Computed values

DFT-HSE06 run on monoclinic hafnium zirconium nitride (HfZr5N5) (#12), (1 0 0) slab, 14.5 Å thick film (remark: doubtful: it includes the strain energy of another functional's geometry) finished: surface energy = 2.98 J/m2
GAM run on tetragonal titanium manganese antimonide (TiMnSb) (#129), (0 0 1) slab, 18.1 Å thick film finished: surface energy = 0.36 J/m2
PET-OMAD-S (machine-learned potential) run on (1 1 0)-oriented tetragonal ordered InAs0.5Sb0.5 surface (#122), 11.2 Å thick film finished: surface energy = 0.46 J/m2
DFT (LDA) run on (0 0 1)-oriented orthorhombic Y-Ni-Zn compound YNi2Zn surface (#51), 13.0 Å thick film (remark: doubtful: it includes the strain energy of another functional's geometry) finished: surface energy = 1.13 J/m2
DFT-r2SCAN run on (0 1 0)-oriented monoclinic In2B2PAs3 surface (#8), 9.3 Å thick film finished: surface energy = 0.26 J/m2
DFT-r2SCAN run on hexagonal hafnium gallium nitride (Hf2GaN) (#194), (10-10) slab, 5.5 Å thick film finished: surface energy = 2.14 J/m2
DFT (LDA) run on (1 1 0)-oriented tetragonal Ir-Ni-Zn compound IrNi4Zn5 surface (#123), 6.2 Å thick film (remark: doubtful: it includes the strain energy of another functional's geometry) finished: surface energy = 2.45 J/m2
MACE-MPA-0 (machine-learned potential) run on (11-20)-oriented trigonal GaAl3As3Sb surface (#156), 4.1 Å thick film finished: surface energy = 0.50 J/m2
r2SCAN+SOC run on In3B2PAs4 (Imm2), (100) surface, 7.6 Å film (remark: doubtful: it includes the strain energy of another functional's geometry) finished: surface energy = 0.42 J/m2
MACE-MPA-0 (machine-learned potential) run on (1 0 0)-oriented monoclinic RbPO3 surface (#14), 11.9 Å thick film finished: surface energy = 0.29 J/m2
DFT-PBEsol run on (0 1 0)-oriented orthorhombic Ag2SnSSe2 surface (#36), 10.9 Å thick film finished: surface energy = 0.25 J/m2
MACE-MPA-0 (machine-learned potential) run on (1 1 0)-oriented tetragonal Y-Pd-Zn compound Y3PdZn2 surface (#123), 7.5 Å thick film finished: surface energy = 0.94 J/m2
DFT-r2SCAN run on tetragonal scandium cobalt iron germanide (ScCoFeGe2) (#119), (1 0 0) slab, 5.8 Å thick film (remark: doubtful: the cell isn't fully relaxed) finished: surface energy = 1.74 J/m2
DFT-PBEsol run on (11-20)-oriented hexagonal Cr-Rh compound CrRh3 surface (#187), 5.3 Å thick film finished: surface energy = 3.06 J/m2
DFT-PBEsol run on orthorhombic rubidium manganese oxide (RbMnO4) (#62), (0 0 1) slab, 11.4 Å thick film finished: surface energy = 0.11 J/m2
DFT-HSE06 run on (1 0 0)-oriented orthorhombic CsHO surface (#62), 8.8 Å thick film finished: surface energy = 0.18 J/m2